First-principles data

Compound	Symmetry	Case	Functional	Remark	Result
wurtzite AlN	P63mc	Mg on Al's site, net spin 1 μB at charge 0 and 0 μB at charge -1	DD-r2SCAN + one-dimensional multiphonon theory with HSE06 coupling	from an extrapolated curve; near or past the s-wave limit, so it only shows fast capture; such values missed their lab check badly, and real capture can be far faster	σp (direct multiphonon, 300 K, q = -1) 3.9e-13 cm²
reaction MoCp(CO)2(NO)* → MoCp(CO)2* + NO* on Mo(110) precovered with 6.8 O per nm²	-	supercell area of 1.75 nm²	harmonic transition-state theory on r2SCAN+rVV10//rev-vdW-DF2	the same calculation in rev-vdW-DF2 missed its lab check on clean surfaces' barriers; an adsorbed state may be short-lived; only an estimate, as no saddle converged; may be too fast, as any rise to the separated fragments isn't counted	log₁₀ of the forward rate constant kf (s⁻¹) at 200 °C 3.5; log₁₀ of the forward rate constant kf (s⁻¹) at 300 °C 5.2; log₁₀ of the forward rate constant kf (s⁻¹) at 400 °C 6.4
reaction Co(iPr-amd)2* → Co(CH3CH(CH2)NC(CH3)NCH(CH3)CH3)(iPr-amd)* + H* on Co/Si-terminated CoSi(100) precovered with 20.5 Co per nm²	-	1.56 nm² cell, iPr-amd: N,N'-diisopropylacetamidinate	harmonic transition-state theory on rev-vdW-DF2	this method missed its lab check on clean surfaces' barriers; may be too fast, as any rise to the separated fragments isn't counted	log₁₀ of the forward rate constant kf (s⁻¹) at 200 °C 7.0; log₁₀ of the forward rate constant kf (s⁻¹) at 300 °C 8.0; log₁₀ of the forward rate constant kf (s⁻¹) at 400 °C 8.7; common logarithm of the reaction probability per molecule striking the surface from the gas at 300 °C 0.0
C	Fd-3m	Zn on C's site, charge +1, spin 3/2, about Td symmetry, nucleus: C with 4 C at 1.50 to 1.55 Å, 1.5 Å from the atom with the most spin, mean of 12 alike	HSE06	-	carbon-13 contact hyperfine coupling -4.19 MHz; anisotropic ¹³C HFC A_aniso (A∥ = A_iso + 2A_aniso) 1.07 MHz; Voronoi spin population of the atom 0.015 electrons; s-orbital spin population in the atom's PAW sphere -0.002 electrons; atomic p spin population ρp (PAW sphere) 0.005 electrons